Simulation summary

We ran DFT-r2SCAN on SrZnCdF6 (P312, #149) (under biaxial strain of +2% in the (0001) plane, other dimensions fixed) and found that its mean nearest-neighbor separation is 2.127 Å, its minimum distance from F to its nearest neighbors is 2.059 Å and its longest F–X distance (X = first-shell neighbor) is 2.484 Å. We ran DFT-HSE06 on Mg3ZnSi2O8 (Cm, #8) (+3% strain along the [001] axis, no transverse cell relaxation) and found that its mean nearest-neighbor separation is 1.862 Å, its minimum distance from Si to its nearest neighbors is 1.726 Å and its longest Si–X distance (X = first-shell neighbor) is 1.877 Å. We ran DFT-r2SCAN on In2AuAg (Fm-3m, #225) (using the Mg2AuAg cell parameters) and found that its mean nearest-neighbor separation is 2.840 Å and its mean In-site bond distance (CN = 8) is 2.840 Å. When RbSrSbCl6 (P312, #149) (using the RbCaSbCl6 cell parameters) is calculated with DFT-HSE06, the mean nearest-neighbor separation is 2.747 Å and the mean Sr-site bond distance (CN = 6) is 2.860 Å. We ran DFT-r2SCAN on CdGa (P-6m2, #187) (using the MgGa cell parameters) and found that its mean nearest-neighbor separation is 2.882 Å and its mean Cd-site bond distance (CN = 12) is 3.023 Å. When V2Ag3Zn (P4/mmm) (on the lattice of V2Pt3Zn) is calculated with DFT-r2SCAN, the mean nearest-neighbor separation is 2.686 Å and the mean Ag-site bond distance (CN = 12) is 2.710 Å. We ran DFT-HSE06 on K2CdBr2Cl2 (C2/m) (-2.25% biaxial strain in the (001) plane, other dimensions held) and found that its mean nearest-neighbor separation is 2.809 Å, its minimum distance from Br to its nearest neighbors is 2.842 Å and its longest Br–X distance (X = first-shell neighbor) is 2.842 Å. When akimotoite (MgSiO3) (R-3, #148) (shear strain of +2.25% between the [11-20] and [0001] directions) is calculated with DFT-HSE06, the mean nearest-neighbor separation is 1.805 Å, the minimum distance from Si to its nearest neighbors is 1.761 Å and the longest Si–X distance (X = first-shell neighbor) is 1.832 Å. We ran DFT-r2SCAN on BaSrPdZn (R3m, #160) (using the BaSrPdAl cell parameters) and found that its mean nearest-neighbor separation is 2.949 Å and its mean Zn-site bond distance (CN = 3) is 2.561 Å. We ran DFT-r2SCAN on Mn2B (I4/mcm, #140) (under biaxial strain of +2% in the (100) plane, other dimensions fixed) and found that its mean nearest-neighbor separation is 2.135 Å, its minimum distance from B to its nearest neighbors is 2.076 Å and its longest B–X distance (X = first-shell neighbor) is 2.179 Å. When NaLuSb2O6 (R3) (on the lattice of NaLuBi2O6) is calculated with DFT-r2SCAN, the mean nearest-neighbor separation is 2.069 Å and the mean Sb-site bond distance (CN = 6) is 2.242 Å. We ran r2SCAN+D3(BJ) on Ti2PtS4Se2 (C2/m) (on the lattice of Sn2PtS4Se2) and found that its mean nearest-neighbor separation is 2.417 Å and its mean Ti-site bond distance (CN = 6) is 2.501 Å. When YInOSe2 (Aem2) (on the lattice of LaInOSe2) is calculated with DFT-r2SCAN, the mean nearest-neighbor separation is 2.477 Å and the mean Y-site bond distance (CN = 4) is 2.316 Å. We ran DFT-r2SCAN on In5PAs2Sb2 (C2/m, #12) (shear strain of +2.25% between the [001] and [010] directions) and found that its mean nearest-neighbor separation is 2.814 Å, its minimum distance from Sb to its nearest neighbors is 2.955 Å and its longest Sb–X distance (X = first-shell neighbor) is 3.152 Å. When SnO2 (Pnma) (on the lattice of TiO2) is calculated with DFT-r2SCAN, the mean nearest-neighbor separation is 2.004 Å and the mean Sn-site bond distance (CN = 6) is 2.030 Å. We ran DFT-PBEsol on Hg2InAlI4 (P1) (+2.25% biaxial strain in the (001) plane, other dimensions held) and found that its mean nearest-neighbor separation is 2.755 Å, its minimum distance from Al to its nearest neighbors is 2.538 Å and its longest Al–X distance (X = first-shell neighbor) is 2.587 Å. We ran r2SCAN+rVV10 on TeOBr2I2 (C2/m, #12) (using the WOBr2I2 cell parameters) and found that its mean nearest-neighbor separation is 2.444 Å and its mean Te-site bond distance (CN = 2) is 1.887 Å. When SrSnS2 (Pm, #6) (using the SrGeS2 cell parameters) is calculated with DFT-PBEsol, the mean nearest-neighbor separation is 2.613 Å and the mean Sn-site bond distance (CN = 3) is 2.586 Å. We ran DFT-r2SCAN on ZnCdGa4O8 (C2/m, #12) (shear strain of +1.2% between the [001] and [010] directions) and found that its mean nearest-neighbor separation is 1.929 Å, its minimum distance from Zn to its nearest neighbors is 2.064 Å and its longest Zn–X distance (X = first-shell neighbor) is 2.161 Å. When δ-AuSn (P6_3/mmc, #194) (+1% strain along the [0001] axis, no transverse cell relaxation) is calculated with DFT-r2SCAN, the mean nearest-neighbor separation is 2.851 Å, the minimum distance from Au to its nearest neighbors is 2.819 Å and the longest Au–X distance (X = first-shell neighbor) is 2.884 Å. We ran DFT-r2SCAN on Ti3Al (Pm-3m, #221) (using the Ti3In cell parameters) and found that its mean nearest-neighbor separation is 2.937 Å and its mean Al-site bond distance (CN = 12) is 2.937 Å. We ran DFT-r2SCAN on ZrCoPtZn (F-43m, #216) (using the ZrCoNiZn cell parameters) and found that its mean nearest-neighbor separation is 2.606 Å and its mean Pt-site bond distance (CN = 8) is 2.606 Å. When SrThBr6 (R-3, #148) (using the SrThCl6 cell parameters) is calculated with DFT-r2SCAN, the mean nearest-neighbor separation is 2.831 Å and the mean Br-site bond distance (CN = 2) is 2.889 Å. We ran DFT-r2SCAN on Al5N2P2As (R3m, #160) (-3% strain along the [1-100] axis, no transverse cell relaxation) and found that its mean nearest-neighbor separation is 2.095 Å, its minimum distance from P to its nearest neighbors is 2.250 Å and its longest P–X distance (X = first-shell neighbor) is 2.330 Å. When zircon-type GdAsO4 (shear strain of +1.12% between the [110] and [001] directions) is calculated with DFT-PBEsol, the mean nearest-neighbor separation is 1.802 Å, the minimum distance from Gd to its nearest neighbors is 2.322 Å and the longest Gd–X distance (X = first-shell neighbor) is 2.440 Å. When CdAs2 (I4122) (-3% biaxial strain in the (001) plane, other dimensions held) is calculated with DFT-PBEsol, the mean nearest-neighbor separation is 2.510 Å, the minimum distance from As to its nearest neighbors is 2.446 Å and the longest As–X distance (X = first-shell neighbor) is 2.639 Å. When Mg2In3AlO8 (R-3m, #166) (using the Cd2In3AlO8 cell parameters) is calculated with DFT-r2SCAN, the mean nearest-neighbor separation is 2.050 Å and the mean Mg-site bond distance (CN = 4) is 2.111 Å. When Ca3Ti2O7 (I4/mmm, #139) (using the Sr3Ti2O7 cell parameters) is calculated with DFT-HSE06, the mean nearest-neighbor separation is 2.097 Å and the mean first-shell distance ⟨R⟩ for the Ca site is 2.707 Å. When LaZn3Si (I4mm, #107) (using the LaZn3Al cell parameters) is calculated with DFT-r2SCAN, the mean nearest-neighbor separation is 2.665 Å and the mean Si-site bond distance (CN = 5) is 2.566 Å. We ran DFT-r2SCAN on β-GaN (under biaxial strain of +2.4% in the (110) plane, other dimensions fixed) and found that its mean nearest-neighbor separation is 1.971 Å, its minimum distance from N to its nearest neighbors is 1.971 Å and its longest N–X distance (X = first-shell neighbor) is 1.987 Å. When MgCd3SeTe3 (P3m1) (+1.5% uniaxial strain along [11-20], other dimensions held) is calculated with DFT-HSE06, the mean nearest-neighbor separation is 2.769 Å, the minimum distance from Cd to its nearest neighbors is 2.674 Å and the longest Cd–X distance (X = first-shell neighbor) is 2.857 Å. When MnCo2AuN (P4/mmm, #123) (using the MnCo2CuN cell parameters) is calculated with DFT-r2SCAN, the mean nearest-neighbor separation is 2.034 Å and the mean Au-site bond distance (CN = 12) is 2.674 Å.